DFT results

Task: estimate the r2SCAN+rVV10//rev-vdW-DF2 result for Ir(C2H4)2Cp adsorbed on Ir(111) precovered with 1.2 (Cp) per nm² (cell cross-section 1.61 nm^2) (remark: the same calculation in rev-vdW-DF2 missed its lab check on clean surfaces).
Answer: formation energy (against Ir(C2H4)2Cp(g)) -1.07 eV